Relaxed structures from a DFT study of the reaction Cl* + H* → HCl(g) (recombinative desorption) at neighbouring atoms of two dimers in one row (Ge-Cl and Ge-H) on otherwise clean Ge0.875Sn0.125(001)-2×1, strained to the lattice of Ge (−1.9%)

They can include metastable forms and reference structures, such as a clean host or a free molecule. Learned potentials proposed many of the starting structures, and made any amorphous part.

A slab (ClGe98H33Sn14), relaxed in r2SCAN+rVV10 with the first 64 atoms held:
146
Lattice="16.001 0 0 0 16.001 0 0 0 25" pbc="T T F"
H 14.001 0.708 6
H 14.001 3.292 6
H 14.001 4.708 6
H 14.001 7.292 6
H 2 0.843 6.119
H 6 0.843 6.119
H 10.001 0.843 6.119
H 2 3.157 6.119
H 6 3.157 6.119
H 10.001 3.157 6.119
H 2 4.844 6.119
H 6 4.844 6.119
H 10.001 4.844 6.119
H 2 7.157 6.119
H 6 7.157 6.119
H 10.001 7.157 6.119
H 2 8.844 6.119
H 6 8.844 6.119
H 10.001 8.844 6.119
H 14.001 8.844 6.119
H 2 11.157 6.119
H 6 11.157 6.119
H 10.001 11.157 6.119
H 14.001 11.157 6.119
H 2 12.844 6.119
H 6 12.844 6.119
H 10.001 12.844 6.119
H 14.001 12.844 6.119
H 2 15.158 6.119
H 6 15.158 6.119
H 10.001 15.158 6.119
H 14.001 15.158 6.119
Ge 2 2 7.136
Ge 6 2 7.136
Ge 10.001 2 7.136
Sn 14.001 2 7.136
Ge 2 6 7.136
Ge 6 6 7.136
Ge 10.001 6 7.136
Sn 14.001 6 7.136
Ge 2 10.001 7.136
Ge 6 10.001 7.136
Ge 10.001 10.001 7.136
Ge 14.001 10.001 7.136
Ge 2 14.001 7.136
Ge 6 14.001 7.136
Ge 10.001 14.001 7.136
Ge 14.001 14.001 7.136
Ge 0 2 8.596
Sn 4 2 8.596
Ge 8.001 2 8.596
Ge 12.001 2 8.596
Sn 0 6 8.596
Ge 4 6 8.596
Ge 8.001 6 8.596
Ge 12.001 6 8.596
Ge 0 10.001 8.596
Ge 4 10.001 8.596
Ge 8.001 10.001 8.596
Ge 12.001 10.001 8.596
Ge 0 14.001 8.596
Ge 4 14.001 8.596
Ge 8.001 14.001 8.596
Ge 12.001 14.001 8.596
Ge 7.982 0.004 10.035
Ge 12.012 0.001 10.018
Ge 7.906 4.003 9.993
Ge 12.103 3.991 10.005
Ge 3.989 7.998 10.005
Ge 11.958 8.007 9.993
Ge 0.003 12 10.011
Ge 4.048 12.008 9.999
Ge 7.999 12.005 9.983
Ge 12.049 11.996 10.027
Ge 15.919 15.993 10.022
Ge 0.01 3.898 10.117
Ge 4.021 4.095 10.114
Ge 0.037 8.109 10.092
Sn 7.962 7.996 10.207
Sn 4.017 15.898 10.299
Ge 2.028 8.021 11.425
Ge 2.032 11.988 11.378
Ge 10.011 11.975 11.352
Ge 10.008 15.968 11.373
Ge 14.024 3.895 11.539
Ge 2.011 3.998 11.459
Sn 10.013 4.053 11.511
Ge 14.043 12.039 11.515
Ge 6.041 12.078 11.477
Ge 13.956 15.995 11.528
Ge 6.002 4.011 11.569
Ge 5.817 7.938 11.643
Ge 10.133 8.051 11.58
Sn 13.96 8.117 11.633
Ge 1.785 15.961 11.563
Ge 6.161 15.976 11.73
Ge 9.986 13.962 12.718
Ge 1.948 6.015 12.825
Ge 2.02 10.012 12.825
Ge 10.029 1.857 12.897
Ge 1.957 2.014 12.872
Ge 10.136 10.085 12.873
Ge 1.956 13.917 12.888
Ge 13.993 14.007 12.994
Ge 14 1.946 13.052
Ge 5.963 2.035 13.065
Ge 5.869 5.962 13.087
Ge 10.08 6.132 13.053
Ge 6.094 13.951 13.125
Sn 6.011 10.059 13.17
Ge 13.997 10.215 13.202
Sn 13.946 5.873 13.273
Ge 11.894 13.844 14.272
Ge 3.903 2.204 14.394
Ge 3.823 5.877 14.428
Ge 0.121 9.939 14.41
Ge 3.947 13.758 14.401
Ge 8.214 13.959 14.408
Ge 0.046 1.91 14.465
Ge 11.961 2.099 14.452
Ge 0.182 6.138 14.549
Ge 8.296 10.116 14.466
Ge 11.944 10.363 14.497
Ge 15.994 14.129 14.466
Ge 3.806 10.172 14.564
Sn 8.039 1.748 14.665
Sn 7.981 6.161 14.674
Ge 11.824 6.056 14.752
Ge 10.973 15.963 15.222
Ge 1.047 3.985 15.301
Ge 2.961 8.016 15.268
Ge 0.966 12.066 15.279
Sn 2.963 15.979 15.376
Ge 9.196 3.961 15.488
Ge 8.998 12.073 15.777
Ge 8.957 8.276 15.97
Ge 0.341 0.013 16.105
Ge 3.436 4.015 16.059
Ge 0.598 8.074 16.091
Ge 3.336 12.042 16.145
Ge 11.542 3.941 16.167
Ge 11.497 12.195 16.198
Ge 8.705 15.676 16.248
Sn 11.653 8.245 16.389
H 8.188 12.076 17.088
Cl 7.773 8.563 17.806

A slab (ClGe98H33Sn14), relaxed in r2SCAN+rVV10 with the first 64 atoms held:
146
Lattice="16.001 0 0 0 16.001 0 0 0 25" pbc="T T F"
H 14.001 0.708 6
H 14.001 3.292 6
H 14.001 4.708 6
H 14.001 7.292 6
H 2 0.843 6.119
H 6 0.843 6.119
H 10.001 0.843 6.119
H 2 3.157 6.119
H 6 3.157 6.119
H 10.001 3.157 6.119
H 2 4.844 6.119
H 6 4.844 6.119
H 10.001 4.844 6.119
H 2 7.157 6.119
H 6 7.157 6.119
H 10.001 7.157 6.119
H 2 8.844 6.119
H 6 8.844 6.119
H 10.001 8.844 6.119
H 14.001 8.844 6.119
H 2 11.157 6.119
H 6 11.157 6.119
H 10.001 11.157 6.119
H 14.001 11.157 6.119
H 2 12.844 6.119
H 6 12.844 6.119
H 10.001 12.844 6.119
H 14.001 12.844 6.119
H 2 15.158 6.119
H 6 15.158 6.119
H 10.001 15.158 6.119
H 14.001 15.158 6.119
Ge 2 2 7.136
Ge 6 2 7.136
Ge 10.001 2 7.136
Sn 14.001 2 7.136
Ge 2 6 7.136
Ge 6 6 7.136
Ge 10.001 6 7.136
Sn 14.001 6 7.136
Ge 2 10.001 7.136
Ge 6 10.001 7.136
Ge 10.001 10.001 7.136
Ge 14.001 10.001 7.136
Ge 2 14.001 7.136
Ge 6 14.001 7.136
Ge 10.001 14.001 7.136
Ge 14.001 14.001 7.136
Ge 0 2 8.596
Sn 4 2 8.596
Ge 8.001 2 8.596
Ge 12.001 2 8.596
Sn 0 6 8.596
Ge 4 6 8.596
Ge 8.001 6 8.596
Ge 12.001 6 8.596
Ge 0 10.001 8.596
Ge 4 10.001 8.596
Ge 8.001 10.001 8.596
Ge 12.001 10.001 8.596
Ge 0 14.001 8.596
Ge 4 14.001 8.596
Ge 8.001 14.001 8.596
Ge 12.001 14.001 8.596
Ge 8.016 0.002 10.024
Ge 12.046 0.002 10.031
Ge 7.853 4.004 10.001
Ge 12.037 3.984 10.007
Ge 4.043 8 10.02
Ge 12.006 8.009 9.998
Ge 4.013 12.007 9.997
Ge 7.974 12.002 9.982
Ge 12.043 11.992 10.011
Ge 15.987 12.002 10.006
Ge 15.941 15.996 10.009
Ge 15.963 3.896 10.124
Ge 3.961 4.1 10.114
Ge 0.099 8.115 10.098
Sn 8.012 7.991 10.209
Sn 4.079 15.905 10.282
Ge 10.001 11.933 11.315
Ge 2.09 8.049 11.449
Ge 1.994 12.023 11.392
Ge 10.033 15.92 11.372
Ge 1.842 -0.002 11.503
Ge 13.955 3.87 11.53
Ge 1.949 4.018 11.479
Sn 9.943 3.979 11.535
Ge 14.025 12.042 11.499
Ge 6.002 12.084 11.466
Ge 14.001 15.99 11.545
Ge 5.932 4.044 11.572
Ge 10.189 8.027 11.589
Sn 14.022 8.113 11.637
Ge 6.219 -0.001 11.725
Ge 5.882 7.938 11.656
Ge 10.041 13.898 12.685
Ge 1.943 14.002 12.848
Ge 10.013 1.772 12.946
Ge 1.93 2.001 12.858
Ge 1.961 6.036 12.857
Ge 2.046 10.057 12.857
Ge 10.138 10.077 12.869
Ge 5.914 2.054 13.039
Ge 10.066 6.093 13.042
Ge 13.999 13.99 13.003
Ge 13.972 1.943 13.067
Ge 5.906 5.974 13.128
Ge 6.058 13.962 13.079
Sn 13.97 5.858 13.24
Sn 6.035 10.076 13.167
Ge 14.019 10.225 13.184
Ge 8.205 13.92 14.307
Ge 11.896 13.864 14.263
Ge 3.868 1.887 14.391
Ge 0.03 2.129 14.447
Ge 0.13 10.185 14.444
Ge 11.955 10.474 14.45
Ge 0.021 13.85 14.432
Ge 3.917 14.064 14.372
Ge 11.935 1.756 14.476
Ge 3.851 6.14 14.456
Ge 8.312 10.141 14.48
Ge 0.182 5.845 14.59
Ge 3.857 9.88 14.594
Sn 7.961 2.197 14.706
Sn 8.045 6.052 14.702
Ge 11.866 6.127 14.732
Ge 2.992 3.997 15.221
Ge 0.997 8.03 15.284
Ge 2.943 12.007 15.265
Ge 0.859 15.979 15.262
Ge 9.139 15.953 15.31
Ge 10.935 3.921 15.351
Ge 9.004 12.116 15.778
Ge 8.885 8.249 15.935
Ge 0.667 3.935 16.131
Ge 3.354 7.974 16.125
Ge 0.571 12.029 16.106
Ge 11.523 15.766 16.073
Ge 11.498 12.225 16.231
Sn 3.423 15.967 16.267
Ge 8.721 4.069 16.425
Sn 11.574 8.319 16.425
H 8.165 12.16 17.069
Cl 7.724 8.569 17.785

A slab (ClGe98H35Sn14), relaxed in r2SCAN+rVV10 with the first 64 atoms held:
148
Lattice="16.001 0 0 0 16.001 0 0 0 25" pbc="T T F"
H 14.001 0.708 6
H 14.001 3.292 6
H 14.001 4.708 6
H 14.001 7.292 6
H 2 0.843 6.119
H 6 0.843 6.119
H 10.001 0.843 6.119
H 2 3.157 6.119
H 6 3.157 6.119
H 10.001 3.157 6.119
H 2 4.844 6.119
H 6 4.844 6.119
H 10.001 4.844 6.119
H 2 7.157 6.119
H 6 7.157 6.119
H 10.001 7.157 6.119
H 2 8.844 6.119
H 6 8.844 6.119
H 10.001 8.844 6.119
H 14.001 8.844 6.119
H 2 11.157 6.119
H 6 11.157 6.119
H 10.001 11.157 6.119
H 14.001 11.157 6.119
H 2 12.844 6.119
H 6 12.844 6.119
H 10.001 12.844 6.119
H 14.001 12.844 6.119
H 2 15.158 6.119
H 6 15.158 6.119
H 10.001 15.158 6.119
H 14.001 15.158 6.119
Ge 2 2 7.136
Ge 6 2 7.136
Ge 10.001 2 7.136
Sn 14.001 2 7.136
Ge 2 6 7.136
Ge 6 6 7.136
Ge 10.001 6 7.136
Sn 14.001 6 7.136
Ge 2 10.001 7.136
Ge 6 10.001 7.136
Ge 10.001 10.001 7.136
Ge 14.001 10.001 7.136
Ge 2 14.001 7.136
Ge 6 14.001 7.136
Ge 10.001 14.001 7.136
Ge 14.001 14.001 7.136
Ge 0 2 8.596
Sn 4 2 8.596
Ge 8.001 2 8.596
Ge 12.001 2 8.596
Sn 0 6 8.596
Ge 4 6 8.596
Ge 8.001 6 8.596
Ge 12.001 6 8.596
Ge 0 10.001 8.596
Ge 4 10.001 8.596
Ge 8.001 10.001 8.596
Ge 12.001 10.001 8.596
Ge 0 14.001 8.596
Ge 4 14.001 8.596
Ge 8.001 14.001 8.596
Ge 12.001 14.001 8.596
Ge 8.014 0.006 10.024
Ge 12.046 0.004 10.032
Ge 15.937 0 10.004
Ge 7.847 4.005 9.996
Ge 12.034 3.983 10.005
Ge 4.041 7.998 10.016
Ge 11.997 8.006 9.994
Ge 4.012 12.01 9.994
Ge 7.996 12.003 10.003
Ge 12.045 11.993 10.013
Ge 15.975 12.004 10.016
Ge 15.964 3.896 10.116
Ge 3.957 4.099 10.112
Ge 0.108 8.109 10.084
Sn 8 7.988 10.204
Sn 4.077 15.907 10.281
Ge 2.09 8.048 11.45
Ge 10.029 11.947 11.362
Ge 1.994 12.027 11.389
Ge 10.029 15.933 11.371
Ge 1.838 0 11.496
Ge 13.96 3.855 11.517
Ge 1.945 4.015 11.477
Sn 9.932 3.971 11.526
Ge 6.003 12.096 11.461
Ge 14.01 12.054 11.523
Ge 14.007 15.994 11.543
Ge 5.924 4.038 11.564
Ge 10.172 8.013 11.58
Sn 14.031 8.106 11.606
Ge 6.215 0.005 11.721
Ge 5.874 7.932 11.654
Ge 10.064 13.937 12.717
Ge 1.943 14.006 12.844
Ge 1.924 1.998 12.858
Ge 1.966 6.034 12.857
Ge 10.135 10.046 12.876
Ge 2.049 10.059 12.851
Ge 9.989 1.781 12.959
Ge 5.913 2.056 13.036
Ge 10.066 6.079 13.036
Ge 13.996 14.015 12.993
Ge 13.967 1.948 13.057
Ge 5.898 5.963 13.115
Sn 5.999 10.08 13.141
Ge 14.054 10.193 13.138
Ge 6.052 13.974 13.076
Sn 14.025 5.856 13.192
Ge 8.192 13.968 14.306
Ge 11.916 14.132 14.308
Ge 3.866 1.887 14.383
Ge 0.023 2.126 14.446
Ge 0.139 10.174 14.437
Ge 0.018 13.856 14.416
Ge 3.913 14.073 14.371
Ge 11.93 1.794 14.473
Ge 3.855 6.136 14.456
Ge 8.268 10.138 14.451
Ge 12.004 10.156 14.452
Ge 0.194 5.836 14.602
Ge 3.846 9.885 14.6
Sn 7.931 2.193 14.732
Ge 11.906 5.922 14.676
Sn 8.032 5.974 14.688
Ge 2.992 3.992 15.22
Ge 1.002 8.023 15.287
Ge 2.936 12.016 15.263
Ge 0.856 15.981 15.258
Ge 9.111 15.98 15.321
Ge 10.925 3.84 15.398
Ge 11.389 12.169 15.65
Ge 8.915 12.114 15.698
Ge 8.703 8.219 15.863
Sn 11.371 8.121 15.998
Ge 0.67 3.922 16.137
Ge 3.361 7.971 16.126
Ge 0.56 12.033 16.088
Ge 11.538 15.888 16.057
Sn 3.42 15.975 16.266
Ge 8.685 4.054 16.453
H 8.312 12.146 17.108
H 11.948 12.22 17.081
H 12.035 8.187 17.582
Cl 7.815 8.545 17.841

A slab (ClGe98H33Sn14), relaxed in r2SCAN+rVV10 with the first 64 atoms held:
146
Lattice="16.001 0 0 0 16.001 0 0 0 25" pbc="T T F"
H 14.001 0.708 6
H 14.001 3.292 6
H 14.001 4.708 6
H 14.001 7.292 6
H 2 0.843 6.119
H 6 0.843 6.119
H 10.001 0.843 6.119
H 2 3.157 6.119
H 6 3.157 6.119
H 10.001 3.157 6.119
H 2 4.844 6.119
H 6 4.844 6.119
H 10.001 4.844 6.119
H 2 7.157 6.119
H 6 7.157 6.119
H 10.001 7.157 6.119
H 2 8.844 6.119
H 6 8.844 6.119
H 10.001 8.844 6.119
H 14.001 8.844 6.119
H 2 11.157 6.119
H 6 11.157 6.119
H 10.001 11.157 6.119
H 14.001 11.157 6.119
H 2 12.844 6.119
H 6 12.844 6.119
H 10.001 12.844 6.119
H 14.001 12.844 6.119
H 2 15.158 6.119
H 6 15.158 6.119
H 10.001 15.158 6.119
H 14.001 15.158 6.119
Ge 2 2 7.136
Ge 6 2 7.136
Ge 10.001 2 7.136
Sn 14.001 2 7.136
Ge 2 6 7.136
Ge 6 6 7.136
Ge 10.001 6 7.136
Sn 14.001 6 7.136
Ge 2 10.001 7.136
Ge 6 10.001 7.136
Ge 10.001 10.001 7.136
Ge 14.001 10.001 7.136
Ge 2 14.001 7.136
Ge 6 14.001 7.136
Ge 10.001 14.001 7.136
Ge 14.001 14.001 7.136
Ge 0 2 8.596
Sn 4 2 8.596
Ge 8.001 2 8.596
Ge 12.001 2 8.596
Sn 0 6 8.596
Ge 4 6 8.596
Ge 8.001 6 8.596
Ge 12.001 6 8.596
Ge 0 10.001 8.596
Ge 4 10.001 8.596
Ge 8.001 10.001 8.596
Ge 12.001 10.001 8.596
Ge 0 14.001 8.596
Ge 4 14.001 8.596
Ge 8.001 14.001 8.596
Ge 12.001 14.001 8.596
Ge 8.012 0.003 10.023
Ge 12.053 0.004 10.027
Ge 15.946 0.002 9.996
Ge 7.845 4.005 10.001
Ge 12.026 3.981 10.012
Ge 4.046 7.996 10.013
Ge 12.013 8.007 9.996
Ge 4.013 12.008 9.994
Ge 7.989 12.001 10.005
Ge 12.047 11.992 10.012
Ge 15.976 12.001 10.016
Ge 15.953 3.899 10.121
Ge 3.953 4.101 10.113
Ge 0.119 8.107 10.079
Sn 8.011 7.992 10.213
Sn 4.074 15.909 10.278
Ge 2.097 8.047 11.448
Ge 10.03 11.933 11.361
Ge 1.995 12.024 11.389
Ge 10.035 15.947 11.365
Ge 1.837 0.003 11.495
Ge 14.018 0.01 11.526
Ge 13.949 3.873 11.529
Ge 1.938 4.018 11.476
Sn 9.925 3.978 11.543
Ge 14.007 12.04 11.521
Ge 5.999 12.086 11.468
Ge 5.919 4.047 11.566
Ge 5.874 7.923 11.649
Ge 10.195 8 11.589
Sn 14.053 8.082 11.606
Ge 6.208 0.011 11.716
Ge 10.028 13.929 12.706
Ge 1.94 14.005 12.837
Ge 1.919 2.001 12.858
Ge 1.959 6.035 12.859
Ge 10.112 10.048 12.902
Ge 2.046 10.057 12.851
Ge 9.989 1.771 12.969
Ge 5.904 2.062 13.03
Ge 14.03 14.024 12.952
Ge 13.961 1.953 13.053
Ge 5.904 5.968 13.129
Ge 10.063 6.083 13.067
Sn 5.988 10.061 13.145
Ge 14.044 10.177 13.131
Ge 6.026 13.98 13.062
Sn 13.965 5.858 13.234
Ge 8.154 14.007 14.296
Ge 11.959 14.199 14.265
Ge 3.86 1.89 14.382
Ge 0.015 2.13 14.444
Ge 0.131 10.16 14.425
Ge 0.021 13.858 14.411
Ge 3.899 14.072 14.37
Ge 11.929 1.825 14.477
Ge 3.849 6.139 14.457
Ge 12.043 9.907 14.509
Ge 8.241 10.055 14.475
Ge 0.173 5.834 14.589
Ge 3.838 9.874 14.607
Sn 7.912 2.25 14.727
Sn 8.032 6.053 14.713
Ge 11.872 6.068 14.755
Ge 2.985 3.996 15.219
Ge 11.287 12.077 15.174
Ge 9.073 0.024 15.306
Ge 0.99 8.012 15.286
Ge 2.928 12.008 15.255
Ge 0.852 15.987 15.254
Ge 10.964 3.916 15.356
Ge 8.853 12.102 15.62
Ge 8.857 8.223 15.947
Ge 0.662 3.929 16.131
Ge 3.348 7.964 16.135
Ge 0.549 12.022 16.075
Ge 11.504 15.907 16.059
Sn 3.415 15.976 16.264
Ge 8.724 4.09 16.42
Sn 11.563 8.115 16.519
H 8.505 12.154 17.111
Cl 7.7 8.568 17.798

A slab (Ge98H32Sn14), relaxed in r2SCAN+rVV10 with the first 64 atoms held:
144
Lattice="16.001 0 0 0 16.001 0 0 0 25" pbc="T T F"
H 14.001 0.708 6
H 14.001 3.292 6
H 14.001 4.708 6
H 14.001 7.292 6
H 2 0.843 6.119
H 6 0.843 6.119
H 10.001 0.843 6.119
H 2 3.157 6.119
H 6 3.157 6.119
H 10.001 3.157 6.119
H 2 4.844 6.119
H 6 4.844 6.119
H 10.001 4.844 6.119
H 2 7.157 6.119
H 6 7.157 6.119
H 10.001 7.157 6.119
H 2 8.844 6.119
H 6 8.844 6.119
H 10.001 8.844 6.119
H 14.001 8.844 6.119
H 2 11.157 6.119
H 6 11.157 6.119
H 10.001 11.157 6.119
H 14.001 11.157 6.119
H 2 12.844 6.119
H 6 12.844 6.119
H 10.001 12.844 6.119
H 14.001 12.844 6.119
H 2 15.158 6.119
H 6 15.158 6.119
H 10.001 15.158 6.119
H 14.001 15.158 6.119
Ge 2 2 7.136
Ge 6 2 7.136
Ge 10.001 2 7.136
Sn 14.001 2 7.136
Ge 2 6 7.136
Ge 6 6 7.136
Ge 10.001 6 7.136
Sn 14.001 6 7.136
Ge 2 10.001 7.136
Ge 6 10.001 7.136
Ge 10.001 10.001 7.136
Ge 14.001 10.001 7.136
Ge 2 14.001 7.136
Ge 6 14.001 7.136
Ge 10.001 14.001 7.136
Ge 14.001 14.001 7.136
Ge 0 2 8.596
Sn 4 2 8.596
Ge 8.001 2 8.596
Ge 12.001 2 8.596
Sn 0 6 8.596
Ge 4 6 8.596
Ge 8.001 6 8.596
Ge 12.001 6 8.596
Ge 0 10.001 8.596
Ge 4 10.001 8.596
Ge 8.001 10.001 8.596
Ge 12.001 10.001 8.596
Ge 0 14.001 8.596
Ge 4 14.001 8.596
Ge 8.001 14.001 8.596
Ge 12.001 14.001 8.596
Ge 8.016 0.005 10.024
Ge 12.052 0.004 10.03
Ge 15.945 0 10.001
Ge 7.843 4.006 9.995
Ge 12.029 3.989 10.01
Ge 4.044 7.997 10.014
Ge 12.014 8.005 9.997
Ge 4.017 12.009 9.995
Ge 7.987 12.002 10.006
Ge 12.045 11.993 10.011
Ge 15.975 12.003 10.016
Ge 15.954 3.897 10.119
Ge 3.949 4.098 10.109
Ge 0.111 8.108 10.081
Sn 8.008 7.989 10.206
Sn 4.089 15.905 10.284
Ge 2.093 8.05 11.445
Ge 1.995 12.028 11.385
Ge 10.027 11.957 11.359
Ge 10.035 15.952 11.368
Ge 1.845 0 11.493
Ge 13.952 3.862 11.528
Ge 1.938 4.014 11.475
Sn 9.922 3.998 11.533
Ge 14.007 12.044 11.52
Ge 5.999 12.089 11.474
Ge 14.015 15.998 11.535
Ge 5.916 4.022 11.557
Ge 5.878 7.932 11.648
Ge 10.185 8.024 11.58
Sn 14.047 8.094 11.617
Ge 6.225 15.99 11.732
Ge 10.022 13.946 12.722
Ge 2.049 10.06 12.845
Ge 1.944 14.005 12.841
Ge 9.99 1.801 12.95
Ge 1.922 1.998 12.857
Ge 1.961 6.036 12.851
Ge 10.136 10.059 12.891
Ge 5.917 2.046 13.038
Ge 14.01 14.012 12.973
Ge 13.962 1.944 13.055
Ge 5.878 5.955 13.093
Ge 10.087 6.114 13.073
Ge 14.04 10.192 13.141
Ge 6.071 13.96 13.098
Sn 13.989 5.853 13.222
Sn 6.017 10.065 13.152
Ge 11.938 14.157 14.297
Ge 3.866 1.878 14.38
Ge 0.019 2.121 14.443
Ge 0.136 10.168 14.426
Ge 8.191 13.83 14.372
Ge 0.019 13.851 14.414
Ge 3.915 14.064 14.364
Ge 11.925 1.803 14.47
Ge 3.846 6.129 14.451
Ge 12.033 9.987 14.518
Ge 8.264 10.217 14.507
Ge 0.186 5.832 14.592
Ge 3.847 9.881 14.591
Sn 7.943 2.16 14.721
Sn 7.977 5.927 14.705
Ge 11.905 6.054 14.752
Ge 2.989 3.982 15.214
Ge 11.074 12.089 15.222
Ge 0.994 8.016 15.279
Ge 2.935 12.01 15.257
Ge 9.069 15.91 15.294
Ge 0.855 15.977 15.254
Ge 10.989 3.901 15.362
Ge 9.027 8.162 15.497
Ge 0.668 3.922 16.129
Ge 3.353 7.969 16.114
Ge 0.559 12.023 16.08
Ge 8.733 12.093 16.102
Ge 11.493 15.895 16.061
Sn 3.418 15.963 16.26
Ge 8.739 4.016 16.43
Sn 11.575 8.132 16.468
